formula	method	energy change from the start [eV]
Si: the Si(001) surface with 2 B, 1 Si and 3 H added, structure def60a	PBEsol	-2.57